First-principles data

1. low-density amorphous structure of InGaZnO4 at 4.75 grams per cubic centimetre, Ga atom (bonded to 4 O; 3.46 Å from the defect) at an O vacancy (charge +2; the missing O was bonded to 1 In, 1 Ga and 1 Zn; nearest metals Zn at 1.9 Å, In at 2.2 Å, Ga at 2.5 Å, Ga at 3.2 Å and Ga at 3.3 Å): LAK on r2SCAN geometries (remark: such values missed their lab check; a learned potential made the glass) ⁷¹Ga quadrupole coupling C_Q (eQV_zz/h) 22.6 MHz